Mo1 Pd2 (R3̄m, no. 166)
functional: DFT-PBEsol
volume: 14.7 Å³/atom

Mg1 Mn2 O7 Zn4 (R3m, no. 160), in the unit cell of MgCd₂Zn₄O₇
functional: DFT-r2SCAN
mean distance to the nearest neighbour: 2.020 Å
mean distance from the Mn site to its 4 nearest neighbours: 2.072 Å

lanthanum niobate (P4/nbm, no. 125)
functional: DFT-HSE06
formation energy: -3.25 eV/atom

Al1 Ti2 Zn1 (P4/mmm, no. 123)
functional: DFT-HSE06
calculated band gap: 0.00 eV